silicon, Sn_Si-Si_i associate, charge +1, spin 1/2, about Cs symmetry, nucleus: Si with 4 Si at 2.35 to 2.38 Å, 3.06 Å from the atom with the most spin, mean of 2 alike by r²SCAN on HSE06 geometries (remark: this charge is never the stable one; the isotropic part lacks core polarization) → isotropic ²⁹Si hyperfine coupling a -16.0 MHz, axial ²⁹Si hyperfine coupling b (A∥ = a + 2b) -1.48 MHz
beta-Si3N4 (space group P63/m), As on N's site, charge -3, spin 1/2, on the N site with 3 Si at a mean 1.74 Å, about C1 symmetry, nucleus: Si with 3 N at 1.86 to 1.88 Å, 2.67 Å from the atom with the most spin by r²SCAN on HSE06 geometries (remark: this charge is never the stable one; the isotropic part lacks core polarization) → isotropic ²⁹Si hyperfine coupling a 13.6 MHz, axial ²⁹Si hyperfine coupling b (A∥ = a + 2b) -13.6 MHz
alpha-quartz silica (space group No. 154), Tc_Si defect, charge +2, spin 1/2, about C2 symmetry, nucleus: Si with 4 O at 1.60 to 1.64 Å, 4.39 Å from the atom with the most spin, mean of 2 alike by HSE06 (remark: the isotropic part lacks core polarization) → isotropic ²⁹Si hyperfine coupling a -0.19 MHz, axial ²⁹Si hyperfine coupling b (A∥ = a + 2b) -0.18 MHz
3C-SiC (space group F-43m), vacancy of C next to a vacancy of Si, 3C polytype, charge +1, spin 3/2, about C3v symmetry, nucleus: Si with 4 C at 1.88 to 1.89 Å, 4.61 Å from the atom with the most spin, mean of 6 alike by PBEsol on HSE06 geometries (remark: a state with opposed spins is lower; not HSE06's ground state; the isotropic part lacks core polarization) → isotropic ²⁹Si hyperfine coupling a -2.13 MHz, axial ²⁹Si hyperfine coupling b (A∥ = a + 2b) -0.49 MHz